{"formula": "CoCdCsH₆", "sg": "P312, trigonal", "case": "P = 6 GPa", "xc": "rSCAN", "m_e* [m₀]": 1.11}
{"formula": "InB2N3", "sg": "P63/m", "case": "at 3 GPa", "xc": "optB88-vdW", "m_e* [m₀]": 0.27}
{"formula": "AsOF", "sg": "P2₁, monoclinic", "xc": "MS-B86bl", "m_e* [m₀]": 1.11}
{"formula": "YMg₂SbO₆", "sg": "R3, rhombohedral", "case": "keeping the Mg₂YBiO₆ lattice", "xc": "DFT (PBEsol)", "m_e* [m₀]": 0.40}
{"formula": "HfSc₂SrO₆", "sg": "R3̄, rhombohedral", "xc": "LAK", "remark": "doubtful", "m_e* [m₀]": 1.56}
{"formula": "C7H8N4Te", "sg": "P21", "case": "at 3 GPa", "xc": "HSE06+D3", "m_e* [m₀]": 2.83}
{"formula": "LaInS2", "sg": "R-3m", "xc": "AM05", "m_e* [m₀]": 1.31}
{"formula": "Sn₃Bi₄O₁₂", "sg": "I4/mmm, tetragonal", "case": "keeping the Bi₄Ti₃O₁₂ lattice", "xc": "rev-vdW-DF2", "m_e* [m₀]": 0.37}
{"formula": "CdBa₂O₃", "sg": "Pnma, orthorhombic", "xc": "LAK", "m_e* [m₀]": 0.40}
{"formula": "Zn₂Sn₂SeTe₃", "sg": "P3m1, trigonal", "xc": "GLLB-SC", "m_e* [m₀]": 0.38}
{"formula": "BiScBa₂O₆", "sg": "Fm3̄m, cubic", "xc": "HSE06 hybrid DFT", "remark": "doubtful", "m_e* [m₀]": 0.53}
{"formula": "Pb₆STe₅", "sg": "C2/m, monoclinic", "case": "-2% equibiaxial strain in (010)", "xc": "DFT (PBEsol)", "remark": "doubtful: the gap is so narrow that the bands may be inverted", "m_e* [m₀]": 0.11}
{"formula": "HfPtSSe3", "sg": "Cm", "xc": "LAK", "m_e* [m₀]": 0.50}
{"formula": "Mg6GeO8", "sg": "Fm-3m", "case": "-0.8% biaxial strain in the (001) plane", "xc": "r2SCAN meta-GGA", "m_e* [m₀]": 0.38}
{"formula": "C₆H₁₀O₆", "sg": "C2, monoclinic", "case": "P = 6 GPa", "xc": "rVV10", "remark": "doubtful", "m_e* [m₀]": 5.26}
{"formula": "PbSnMgTe3", "sg": "C2/c", "case": "C2 order with 71% unlike pairs", "xc": "r2SCAN meta-GGA", "remark": "doubtful", "m_e* [m₀]": 0.22}
{"formula": "C₁₆H₁₆N₂Te₄", "sg": "P1̄, triclinic", "xc": "rVV10", "m_e* [m₀]": 2.39}
{"formula": "GeMg3O4", "sg": "R-3m", "xc": "DFT (PBEsol)", "m_e* [m₀]": 0.99}
{"formula": "C₆H₈As₂", "sg": "P2₁/c, monoclinic", "xc": "DFT-LDA", "m_e* [m₀]": 0.46}
{"formula": "C₈H₇ClO₂Ru", "sg": "P1̄, triclinic", "case": "+3% equibiaxial strain in (001)", "xc": "HSE06+D3(BJ)", "m_e* [m₀]": 2.81}
{"formula": "Ta₂La₃Y₃O₁₄", "sg": "C2, monoclinic", "xc": "DFT (PBEsol)", "remark": "doubtful", "m_e* [m₀]": 1.16}
{"formula": "SnAlAgSe₄", "sg": "I4̄, tetragonal", "xc": "SCAN", "m_e* [m₀]": 0.19}
{"formula": "LuNa₃Cl₆", "sg": "R3̄, rhombohedral", "xc": "TASK", "remark": "doubtful", "m_e* [m₀]": 5.85}
{"formula": "GaIn₂Se₂S", "sg": "P3m1, trigonal", "xc": "GLLB-SC", "m_e* [m₀]": 0.16}
{"formula": "BNH2", "sg": "P43212", "case": "at 0.5 GPa", "xc": "HISS", "m_e* [m₀]": 1.50}
{"formula": "CaC₂", "sg": "I4/mmm, tetragonal", "xc": "mBJ", "m_e* [m₀]": 0.49}
{"formula": "Ne", "sg": "Im-3m", "experiment": "Ne (solid, Fm-3m): electron mass 0.5 m_e (from Wannier series of CH3I impurity, impurity exciton spectra)", "xc": "HSE06+D3", "m_e* [m₀]": 0.77}
{"formula": "TiCl₂", "sg": "Fmm2, orthorhombic", "case": "+1% equibiaxial strain in (010)", "xc": "rVV10", "remark": "doubtful", "m_e* [m₀]": 1.29}
{"formula": "TiLa₂SrO₆", "sg": "R3̄, rhombohedral", "case": "keeping the SrLa₂SnO₆ lattice", "xc": "DFT (PBEsol)", "m_e* [m₀]": 1.90}
{"formula": "HgPb₂O₂Cl₂", "sg": "C2/m, monoclinic", "xc": "r2SCAN meta-GGA", "m_e* [m₀]": 0.58}
{"formula": "cubic TaBiBa₂O₆", "sg": "Fm3̄m, cubic", "case": "P = 5 GPa", "xc": "HSE06 hybrid DFT", "m_e* [m₀]": 0.76}
{"formula": "C₁₈H₈Se₄", "sg": "P2₁/c, monoclinic", "case": "keeping the C₁₈H₈S₄ lattice", "xc": "r2SCAN+D3(BJ)", "m_e* [m₀]": 2.50}